At the r2SCAN+rVV10//rev-vdW-DF2 level, the step 1,5-COD* → cyclo[CH2CH2CHCHCH2CHCHCH]* + H* at Ir(100) (cod: 1,5-cyclooctadiene) (remark: not checked against measurements) shows a ΔE_rxn (species adsorbed separately) of -0.87 eV.
According to PBEsol ΔSCF on r2SCAN+rVV10 geometries, a Si atom (in C4H12NSi; bonded to 2 H and N, and to O of the surface) of the adsorbed product of the step O-H* + SiH2(NEt2)2 → O-SiH2(NEt2)* + HNEt2 on hydroxylated monoclinic HfO2(-111), with 2.3 terminal OH, 2.3 bridging OH and 2.3 H2O per nm² (coverage 0.76 per nm²) (remark: not checked against measurements; the product may have lower forms) has a Si 2p3/2 core-level shift (CLS) vs. gas-phase BDEAS Si bonded to 2 H and 2 N of -0.28 eV.
At the r2SCAN+rVV10 level, the band of the antisymmetric N-H stretch of weakly hydrogen-bonded NH2 bonded to Hf and Si (one mode per cell) at the reacting site after the step N-Hf(NH2)(NEtMe)2* + NH3 → N-Hf(NH2)2(NEtMe)* + HNEtMe (earlier: Hf(NEtMe)4 binds at N-H and loses NEtMe as HNEtMe, then NH3 replaces the grafted group's NEtMe with NH2, releasing HNEtMe) on β-Si3N4(0001) surface terminated with 6.0 NH2 and 6.0 NH per nm² (1.5 nm² cell) (remark: such values missed their lab check in r2SCAN+rVV10; the product may have lower forms) shows a harmonic normal-mode frequency of 3536 cm^-1 and a harmonic frequency ω of the deuterated analog (D for H) of 2601 cm^-1.
According to HSE06, Si incorporated on the Ge sublattice complexed with As incorporated on the Ge sublattice in rutile GeO2 (space group P4_2/mnm) (charge 0, spin 1/2, about C2v symmetry, nucleus: O with 2 Ge at 1.87 to 1.90 Å and 1 As at 1.95 Å, 1.95 Å from the atom with the most spin, mean of 2 alike) (remark: this charge is never the stable one) has a p-projected spin magnetization within the atom's PAW sphere of 0.077 electrons.
At the r²SCAN level, Mg on the Ru site at the coincidence interface between RuAl(110) and O-terminated α-quartz SiO2(0001) (one solute atom per 1.26 nm², matched at 10:6 surface cells, rotated by 0°, SiO2 strained by 1.1% and -1%) (remark: this method missed its lab check; an idealized interface, with no sites tried inside the SiO2; the partner has distorted; may not be fully relaxed; the host has moments that may be an artifact; the interface was relaxed in a higher electronic state; the conductor would break within itself first; the fracture surfaces are metastable; the bare oxygen-rich face may have a lower form) shows a solute-induced change in the work of separation per solute atom in the Rice-Wang model, solute on the RuAl side after fracture (negative = embrittling) of 1.63 eV and a change in work of separation per unit area, solute on the RuAl fracture surface of 0.21 J m⁻².
According to r2SCAN+rVV10, the reaction Si-O + HCl → Si-Cl + H-O of one molecule with one Si-O bond in BPSG with an atomic ratio B:P:Si = 3:2:14 (modeled as Si28B6P4O75) (at one 1.6 Å bond picked as typical, with the attacked Si bonded to 4 O, and the leaving O to 2 Si at an angle of 138° to the bond, at the transition state) (remark: the glass is a bond-switching model; the attacked bond doesn't fully break) has a distance between the attacked Si and the leaving O of 1.73 Å, a d(Si–Cl) between the attacked atom and the Cl from the molecule of 2.56 Å, an internuclear distance r from the transferred H to the Cl of the attacking molecule of 1.78 Å and an O···H distance (leaving atom to transferred atom) of 1.06 Å.
According to HSE06, Pb on Al's site in luzonite Ga3AlAs4 (space group P-43m) (an ordered alloy) (remark: this method missed its lab check) has a maximum stable charge state of 1 e and a lowest thermodynamically stable charge state of 0.00 e.
At the HSE06 level, Os incorporated on the Ti sublattice in tetragonal SrTiO3 (space group I4/mcm) (charge +3, spin 1/2, about C1 symmetry, nucleus: O with 1 Os at 1.82 Å, 1 Ti at 2.22 Å and 2 Sr at 2.77 to 2.82 Å, 1.82 Å from the atom with the most spin) (remark: some of the distortion may be the host's own) shows a principal component of A(¹⁷O) with the smallest absolute value of -2.48 MHz, an intermediate-magnitude principal value of the ¹⁷O hyperfine tensor of 4.36 MHz, a largest-magnitude principal value of the ¹⁷O hyperfine tensor of 4.64 MHz and a core contribution to the ¹⁷O Fermi contact term of -4.22 MHz.
According to r2SCAN-D4//ωB97X-D3(BJ), the gas-phase dissociative electron attachment e⁻ + VH(vinyl)3 → VH(vinyl)2 + C2H3⁻ (remark: not checked against measurements) has a minimum energy thermochemically required for the reaction at 0 K of 1.78 eV.
According to LAK with a full core hole on r2SCAN geometries, an O atom (neighbours In at 2.04 Å (which has 4 O), Zn at 2.07 Å (4 O), In at 2.10 Å (6 O), In at 2.11 Å (6 O)) in In-Ga-Zn oxide (amorphous, 2:1:1 metal atomic ratio) (defect-free, quenched sample 7, 1 eV broadening, energy scale calibrated to ZnO's measured peak) (remark: such values missed their lab check; a learned potential made the glass) has an O K-edge onset energy (σ = 0.25 Mb) of 531.56 eV, an E_centroid (O K-edge XAS, 528–548 eV) of 538.66 eV, an E_peak (O K-edge XAS, peak 1 of 3) of 533.1 eV, an energy position of oxygen K-edge XANES peak 2 of 3 of 536.4 eV and an E_peak (O K-edge absorption, peak 3 of 3) of 545.1 eV.
At the RPBE on r2SCAN geometries level, vacancy-mediated migration of Au in TaN (space group P-62m) (on Ta's site, paired with a vacancy of Ta) (remark: not checked against measurements; may not be converged with the cell's size) shows an Eb(solute–vacancy), with Eb > 0 for attraction of 0.14 eV.
According to ωB97X-D3(BJ), the transition state of the gas-phase protolysis Nb(CH3)3Cl2 + N2H4 → Nb(NH2NH)(CH3)3Cl + HCl (singlet path) has a bond-breaking Nb···Cl distance of 3.74 Å, a Mayer bond order of the scissile niobium–chlorine bond of 0.09, a bond-breaking H···N distance of 1.35 Å, a Mayer bond order of the scissile hydrogen–nitrogen bond of 0.32, an incipient Nb–N bond distance of 2.08 Å and a Mayer bond index for the forming Nb-N bond of 1.25.
At the r2SCAN+rVV10 level, the etch step (*O)SiF3 + HCl(g) → *OH + SiClF3(g) (HCl breaking the last Si-O back bond; once the site has reacted with 2 HF) on a-SiO2 with 4.1 F atoms/nm² (at the Si that starts bonded to F at 1.56, F at 1.57, F at 1.57 and O at 1.60 Å, whose 1.60 Å bond breaks, 1.45 nm² cell) (remark: not checked against measurements; one patch of a glass that a learned potential made; one site of one small amorphous model; the surface is metastable, as it has a lower form) shows a reactant adsorption energy (negative if bound) of -0.26 eV, a ΔE_rxn with reactants and products at infinite separation of 0.51 eV, a ΔE (separated reactants → adsorbed products) of 0.14 eV and an energy required to desorb the volatile reaction product of 0.37 eV.
According to r2SCAN with a full core hole, an O atom (neighbours Ga at 1.82 Å (which has 5 O), Zn at 1.91 Å (4 O), In at 2.10 Å (6 O)) in In-Ga-Zn oxide (amorphous, 1:1:4 metal atomic ratio) (defect-free, quenched sample 6, 1 eV broadening, energy scale calibrated to ZnO's measured peak) (remark: such values missed their lab check; a learned potential made the glass) has an O K-edge onset energy (σ = 0.25 Mb) of 532.10 eV, an E_centroid (O K-edge XAS, 528–548 eV) of 538.74 eV, an E_peak (O K-edge XAS, peak 1 of 3) of 533.9 eV, an energy position of oxygen K-edge XANES peak 2 of 3 of 537.6 eV and an E_peak (O K-edge absorption, peak 3 of 3) of 544.1 eV.
At the RPBE//rev-vdW-DF2 level, the reaction TiF4* → TiF3* + F* on Si/Ti-terminated Ti5Si3(0001) (remark: the saddle has no imaginary mode on a rigid slab; the program warned about an electronic state; the top lies below the separated reactants or products) shows an ETS relative to the gas-phase reactant of -1.12 eV.
At the RPBE on r2SCAN geometries level, Os on W's site in WSi2 (space group I4/mmm) (rich limits set by the pure elements or spontaneous vacancies, ignoring other compounds) (remark: not checked against measurements; may not be converged with the cell's size) shows a solution energy of Os under W-rich conditions, relative to bulk Os of 0.78 eV and a solution energy of Os under Si-rich conditions, relative to bulk Os of -0.13 eV.
According to LAK on r2SCAN geometries, an O atom (bonded to 1 In, 1 Ga and 1 Zn; 3.59 Å from the defect) at an O vacancy (charge +2; the missing O was bonded to 2 In, 1 Ga and 1 Zn; nearest metals Ga at 2.1 Å, In at 2.3 Å, Zn at 2.6 Å, In at 3.1 Å and Zn at 3.3 Å) in In-Ga-Zn oxide (amorphous, 1:2:1 metal atomic ratio) (remark: such values missed their lab check; a learned potential made the glass) has a ¹⁷O quadrupolar coupling constant C_Q of 5.02 MHz.
At the r²SCAN level, Se incorporated on the O sublattice in bixbyite In2O3 (space group Ia-3) (net spin 1 μB at charge +5 and 0 μB at charge +4) (remark: it has rearranged away from the named sites; one charge is never the lowest (negative U); an unsure charge correction; one charge would lose its carrier to a band; such energies were too low in their lab check) shows a vertical emission energy for radiative electron capture at charge state +5 of 1.33 eV.
According to G0W0@ωB97X-D3(BJ)//ωB97X-D3(BJ), gaseous SiClBr2I (name: dibromochloroiodosilane) (remark: not checked against measurements) has a BE of occupied level 10 (levels counted from the highest, degeneracies grouped) of 21.9 eV, a BE of occupied level 11 (levels counted from the highest, degeneracies grouped) of 24.9 eV and a BE of occupied level 12 (levels counted from the highest, degeneracies grouped) of 26.3 eV.
According to HSE06 on r2SCAN geometries, a Zn atom (bonded to 5 O; 3.57 Å from the defect) at interstitial H (charge +1; as a hydroxyl; nearest metals Ga at 2.4 Å, Zn at 2.5 Å, In at 2.9 Å, Zn at 3.0 Å and Ga at 3.3 Å) in amorphous InGaZnO4 quenched at 3 K/ps (remark: such values missed their lab check; a learned potential made the glass; the sign means little, as η is near 1) has a ⁶⁷Zn NQCC (C_Q) of 19.1 MHz.
According to optB88-vdW//rev-vdW-DF2, the elementary step Hf(NH)F2* → Hf(NH)F* + F* at the Hf/N-terminated (100) surface of HfN (remark: this method puts whole depositions too far uphill) has a ΔE_rxn (species adsorbed separately) of 0.01 eV.
According to optB88-vdW//rev-vdW-DF2, the reaction Cu(hfac)(vtms)(g) + 7/6 [AlH(CH3)2]3(g) → CuAl2(s) + Al(hfac)(CH3)2(g) + 1/2 Al(CH3)3(g) + vtms(g) + 7/2 CH4(g) (hfac: hexafluoroacetylacetonate, vtms: vinyltrimethylsilane, SiC5H12) (remark: this method missed its lab check, putting depositions too far uphill) has a ZPE-uncorrected reaction energy (electronic energies only) of -2.89 eV, a reaction free energy at 200 °C with each gas at 1 bar of -4.99 eV, a reaction free energy at 300 °C with each gas at 1 bar of -5.45 eV and a reaction free energy at 400 °C with each gas at 1 bar of -5.90 eV.
According to HSE06, B incorporated on the C sublattice complexed with Al incorporated on the Si sublattice in 4H-SiC (space group P6_3mc) (4H polytype, charge -1, spin 1/2, on the hexagonal site of Si and the quasi-cubic site of C, about Cs symmetry, nucleus: Si with 3 C at 1.89 to 1.90 Å and 1 B at 1.91 Å, 1.91 Å from the atom with the most spin) (remark: the isotropic part lacks core polarization) has an isotropic HFCC of ²⁹Si of 21.9 MHz and an anisotropic ²⁹Si hyperfine constant b (A∥ = a + 2b) of 1.13 MHz.
According to r2SCAN+rVV10, a C atom (in C5H7O2; bonded to 3 H and C; 2.8 Å above the adsorbate-free surface's top heavy atom) of reacted acetylacetone (enol) (split into C5H7O2 (on Ga) and H (on O)) on hydroxylated β-Ga2O3(010) surface with 5.8 terminal and 5.8 bridging OH groups per nm² (coverage 0.73 per nm²) (remark: other products may be lower) has a d_C-H of 1.09 Å and a C-C bond distance of 1.50 Å.
At the r²SCAN level, Ni incorporated on the Al sublattice in ScAl (space group Pm-3m) shows a Ni Bader charge of -1.50 e, an atomic magnetic moment of nickel of 0.83 μB, a defect relaxation volume of -5.5 Å^3, a nearest Ni–Sc separation of 2.84 Å and a nearest Ni–Al separation of 3.38 Å.
At the ωB97M-V/C-PCM//B3LYP-D4 level, the aqueous SiF3-OSi(OH)3 + H3PO4 + H3O⁺ reaction (Si–O cleavage, SiO2 cluster model) (3 further explicit waters, etchant at 1 mol/L, its parts already together, an alternative to the lowest path found, associative path) (remark: this method missed its lab check) shows a ΔG‡ at 25 °C (maximum rise in G from the reactants or any prior minimum) of 77.3 kJ/mol.
According to r²SCAN, substitutional nitrogen (N_O) with additional hydrogen near the a-Al2O3/a-InGaZn4O7 heterointerface (6.4 Å into the amorphous InGaZn4O7 from interface 1) (remark: one site in one model; a nearby site is lower; a lower state of another sort isn't counted; includes a wider rearrangement of the stack; an unsure charge correction; not checked against measurements) has a H dissociation energy to interstitial H 6.9 Å into a-InGaZn4O7, EF at the VBM of a-InGaZn4O7 of -0.44 eV.
At the level of a collision-limit estimate on PBE0-D3(BJ), the gas-phase reaction Ga(SiH3)3 → Ga(SiH3)2 + SiH3 (remark: not checked against measurements) shows an upper bound on log10(k∞/s⁻¹) at 200 °C of -11.0, an upper bound on log10(k∞/s⁻¹) at 300 °C of -5.9 and an upper bound on log10(k∞/s⁻¹) at 400 °C of -2.2.
According to r²SCAN, AlAs (F-43m) with Te replacing 3.12% of the As atoms (6.8×10²⁰ cm⁻³) (periodic array of neutral dopants, at the undoped r2SCAN lattice) (remark: the same calculation in HSE06 missed its lab check) has a relative change in optical effective mass due to spin-orbit coupling for the undoped host with rigid bands at the same electron density of 0.0 %.
At the r2SCAN molecular dynamics level, one impact of a neutral 25 eV H atom on free monolayer of h-BN (incident along the normal, on a line that passes 0.71 Å from B at the top and 0.73 Å from N at the top, slab at 0 K, depths below the host's highest atom, negative above it) (remark: one trajectory, not a mean) shows a kinetic energy of the impinging particle at a simulation time of 5.3 fs of 13.94 eV, a kinetic energy of the impinging particle at a simulation time of 6.4 fs of 19.93 eV, a kinetic energy of the impinging particle at a simulation time of 7.4 fs of 20.79 eV, a kinetic energy of the impinging particle at a simulation time of 8.4 fs of 20.93 eV and a kinetic energy of the impinging particle at a simulation time of 9.4 fs of 20.90 eV.
At the ωB97M-V/SMD//B3LYP-D4 level, the second transition state in the aqueous cleavage of the Si-Ge bond of Si(OH)3-GeH3 (a cluster model of SiGe) by OH⁻ with N(CH3)4⁺ (3 further explicit waters, etchant at 1 mol/L, its parts already together, associative path; at this point: Si-Ge breaks) shows a Wiberg bond index of the Si–Ge bond to the leaving group of 0.39, a charge of the central Si in Knizia's intrinsic atomic orbital scheme of 1.79 e and a net atomic charge of the leaving Ge from IAO population analysis of -0.26 e.
According to HISS, a Ge dangling bond (backed by three Ge) with added Cl near the interface of SiO2 on Ge(001) (1.0 Å into the Ge from interface 2) (remark: one site in one model; shallow levels aren't counted; a lower structure may be missing) has an equilibrium charge state for any Fermi level position in the Ge gap of 0.00 e.